{"formula": "Na₃LiSr₂O₄ (sodium lithium strontium oxide)", "sg": "Cm, monoclinic", "case": "(100) in-plane biaxial strain of -1%", "xc": "HSE06", "computed min. direct gap [eV]": 4.416}
{"formula": "Ag₂GeSTe₂", "sg": "P3m1, trigonal", "xc": "PBEsol", "wavenumber of the lowest-lying optical phonon at the Brillouin zone centre (negative if imaginary) [cm-1]": -27.94}
{"formula": "Li3Ga", "sg": "Fm-3m", "xc": "r2SCAN", "unit-cell edge length a [angstrom]": 6.339, "density [g/cm^3]": 2.361, "average nearest-neighbor distance ⟨dNN⟩ [angstrom]": 2.745, "shortest Ga–neighbor distance in the first coordination shell [angstrom]": 2.745, "maximum distance from Ga to its first-shell neighbors [angstrom]": 2.745}
{"formula": "ordered Cs₀.₅Li₀.₅I", "sg": "P4/nmm, tetragonal", "xc": "PET-MAD-S 1.6 (machine-learned potential)", "wavenumber of the lowest-lying optical phonon at the Brillouin zone centre (negative if imaginary) [cm-1]": 23.20}
{"formula": "Hf2Ti3N4", "sg": "P-3m1", "xc": "PBEsol", "E_f [eV/atom]": -1.72}
{"formula": "Ir-Al compound IrAl₃", "sg": "Pm3̄n, cubic", "xc": "SCAN", "E_f [eV/atom]": -0.78}
{"formula": "Mo₄InC₂As", "sg": "P6̄m2, hexagonal", "case": "lattice parameters set to V₄InC₂As values", "xc": "r2SCAN+D3(BJ)-ATM", "N(E) within ~0.2 eV of EF [states/eV per atom]": 0.516}
{"formula": "ordered InP₀.₇₅As₀.₂₅", "sg": "P3m1, trigonal", "xc": "PET-MAD-S 1.6 (machine-learned potential)", "wavenumber of the lowest-lying optical phonon at the Brillouin zone centre (negative if imaginary) [cm-1]": 41.15}